{"formula": "ZrCo2Ni4", "sg": "I4/mmm", "xc": "PBEsol", "polycrystalline shear wave velocity [km s⁻¹]": 2.970, "θ_D from elastic constants [K]": 435.6}